{"compound": "glassy InGaZnO4", "system": "O atom (bonded to 2 In, 1 Ga and 1 Zn; 3.81 Å from the defect) at an O vacancy holding two H (charge +2; as one H on metal and a hydroxyl; the missing O was bonded to 1 In and 2 Ga; nearest metals Ga at 1.9 Å, Ga at 2.1 Å, In at 2.3 Å, Zn at 2.9 Å and Zn at 3.1 Å)", "method": "LAK on r2SCAN geometries", "remark": "such values missed their lab check; a learned potential made the glass; includes a lasting rearrangement of the glass", "quadrupole coupling C_Q of ¹⁷O [MHz]": 4.66}
{"compound": "non-crystalline In-Ga oxide of metal composition In:Ga = 1:1", "system": "O atom (bonded to 3 In and 1 Ga; 3.36 Å from the defect) at interstitial H (charge +1; as a hydroxyl; nearest metals In at 2.6 Å, In at 2.7 Å, In at 2.7 Å, In at 3.0 Å and Ga at 3.0 Å)", "method": "LAK on r2SCAN geometries", "remark": "such values missed their lab check; a learned potential made the glass; includes a lasting rearrangement of the glass", "quadrupole coupling C_Q of ¹⁷O [MHz]": 3.13}
{"compound": "In-Ga-Zn oxide (amorphous, 5:1:3 metal atomic ratio)", "system": "O atom (bonded to 1 Ga and 2 Zn; 3.19 Å from the defect) at interstitial H (charge +1; as a hydroxyl; nearest metals Ga at 2.4 Å, Zn at 2.5 Å, Zn at 2.6 Å, Zn at 3.1 Å and Ga at 3.2 Å)", "method": "r2SCAN meta-GGA", "remark": "such values missed their lab check; a learned potential made the glass; includes a lasting rearrangement of the glass", "quadrupole coupling C_Q of ¹⁷O [MHz]": 4.84, "field-gradient asymmetry η": 0.58}
{"compound": "In-Ga-Zn oxide (amorphous, 1:3:2 metal atomic ratio)", "system": "O atom (bonded to 1 In, 1 Ga and 1 Zn; 3.29 Å from the defect) at interstitial H (charge +1; as a hydroxyl; nearest metals Zn at 2.4 Å, Ga at 2.4 Å, In at 2.7 Å, Zn at 3.1 Å and In at 3.1 Å)", "method": "r2SCAN meta-GGA", "remark": "such values missed their lab check; a learned potential made the glass", "quadrupole coupling C_Q of ¹⁷O [MHz]": 5.39, "field-gradient asymmetry η": 0.34}
{"compound": "In-Ga-Zn oxide (amorphous, 10:1:1 metal atomic ratio)", "system": "O atom (neighbours In at 2.07 Å (which has 5 O), In at 2.10 Å (6 O), In at 2.13 Å (6 O); 2.88 Å from the defect) at an O vacancy (charge 0; the missing O was bonded to 3 In; nearest metals In at 1.9 Å, In at 2.0 Å, In at 2.3 Å, In at 3.5 Å and In at 3.8 Å)", "method": "r2SCAN meta-GGA", "remark": "such values missed their lab check; a learned potential made the glass; it may ionize in a larger cell", "quadrupole coupling C_Q of ¹⁷O [MHz]": 5.83, "field-gradient asymmetry η": 0.26}
{"compound": "glassy In2O3", "system": "O atom (bonded to 4 In; 3.28 Å from the defect) at an O vacancy holding one H (charge +1; as H on metal; the missing O was bonded to 3 In; nearest metals In at 2.3 Å, In at 2.7 Å, In at 2.8 Å, In at 2.8 Å and In at 3.6 Å)", "method": "HSE06 on r2SCAN geometries", "remark": "such values missed their lab check; a learned potential made the glass", "quadrupole coupling C_Q of ¹⁷O [MHz]": -2.29}
{"compound": "amorphous In-Ga oxide (In:Ga = 3:1)", "system": "O atom (bonded to 2 In and 1 Ga; to 3 In and 1 Ga without the defect; 2.95 Å from the defect) at an O vacancy (charge +2; the missing O was bonded to 2 In and 1 Ga; nearest metals In at 2.4 Å, In at 2.5 Å, Ga at 3.0 Å, In at 3.2 Å and Ga at 3.4 Å)", "method": "r2SCAN meta-GGA", "remark": "such values missed their lab check; a learned potential made the glass", "quadrupole coupling C_Q of ¹⁷O [MHz]": 4.03, "field-gradient asymmetry η": 0.30}
{"compound": "amorphous In-Ga-Zn oxide (In:Ga:Zn = 5:1:6)", "system": "O atom (bonded to 2 In and 1 Ga; to 3 In and 1 Ga without the defect; 3.36 Å from the defect) at an O vacancy (charge +2; the missing O was bonded to 2 In and 2 Zn; nearest metals In at 2.2 Å, Zn at 2.2 Å, Zn at 2.2 Å, In at 2.3 Å and Zn at 3.6 Å)", "method": "HSE06 on r2SCAN geometries", "remark": "such values missed their lab check; a learned potential made the glass; includes a lasting rearrangement of the glass", "quadrupole coupling C_Q of ¹⁷O [MHz]": 3.00}